Computed values

When HF adsorbed on dehydrated a-SiO₂ with strained, exposed Si sites and a free OH density of 1.4 nm⁻² (molecular adsorbate, areal density 0.69 nm⁻²) is calculated with r²SCAN+rVV10 (remark: one small patch, and a learned potential made the glass; the surface is metastable, as it has a lower form), the shortest H-bond distance r(H···O), adsorbate F-H donor is 1.62 Å and the largest change in F-H bond length on adsorption is 0.038 Å. When SiMe3F adsorbed on hydroxylated α-Al2O3(0001), with 15.3 bridging OH per nm² (molecular adsorbate, areal density 0.73 nm⁻²) is calculated with r²SCAN+rVV10, the minimum H-bond length, surface O-H···F (H···acceptor distance) is 2.07 Å and the largest change in Si-F bond length on adsorption is 0.019 Å. We ran r²SCAN+rVV10 on H₂O on Si₀.₅Ge₀.₅(100) with mixed Si–Ge dimers, OH on the Si end and H on the Ge end, on alternate sides of the row (molecular adsorbate, areal density 0.82 nm⁻²) (remark: one random arrangement of the alloy) and found that its O-H(surf)···O hydrogen bond length (shortest, H···O) is 1.72 Å and its largest change in O-H bond length on adsorption is 0.010 Å. We ran r²SCAN+rVV10 on adsorbed Mo(CO)₆ on β-Si₃N₄(0001) terminated with 6.0 F plus 6.0 NH per nm² (molecular adsorbate, areal density 0.67 nm⁻²) and found that its minimum H-bond length, surface N-H···O (H···acceptor distance) is 2.29 Å. We ran r²SCAN+rVV10 on O₃ adsorbed on θ-TaN(0001) whose next N layer is fully replaced by NH (molecular adsorbate, areal density 1.12 nm⁻²) (remark: an idealized termination; at best metastable, as a reacted form is lower in r2SCAN+rVV10) and found that its minimum H-bond length, surface N-H···O (H···acceptor distance) is 1.63 Å and its largest change in O–O bond distance upon adsorption is 0.070 Å. We ran r²SCAN+rVV10 on Hf(NEtMe)4 adsorbed on TiN(111), with a full layer of O in the places of the next N, and H on one O in three (coverage 0.62 per nm², intact) (remark: an idealized termination; at best metastable, as a reacted form is lower in r2SCAN+rVV10) and found that its minimum H-bond length, surface O-H···N (H···acceptor distance) is 1.70 Å, its largest change in Hf-N bond length on adsorption is 0.072 Å, its largest change in C-N bond length on adsorption is 0.032 Å and its largest change in C-H bond length on adsorption is 0.011 Å. We ran r²SCAN+rVV10 on ZrCp(NMe2)3 adsorbed on Si(100)-(2×1), with one NH2 and one H on each dimer, and every NH2 on the same side of the row (molecular adsorbate, areal density 0.85 nm⁻²) and found that its N-H(surf)···N hydrogen bond length (shortest, H···N) is 2.23 Å, its largest change in Zr-C bond length on adsorption is -0.030 Å and its largest change in Zr-N bond length on adsorption is 0.022 Å. When 1,2,4-triazole adsorbed on amorphous Si2N2O with 1.7 NH2, 3.4 OH and 3.4 NH per nm² (coverage 0.85 per nm², intact) is calculated with r²SCAN+rVV10 (remark: one small patch, and a learned potential made the glass; the surface is metastable, as it has a lower form), the shortest H-bond distance r(H···O), adsorbate N-H donor is 1.71 Å, the largest change in N-H bond length on adsorption is 0.027 Å, the largest change in C-N bond length on adsorption is -0.009 Å and the largest change in N–N bond distance upon adsorption is -0.005 Å.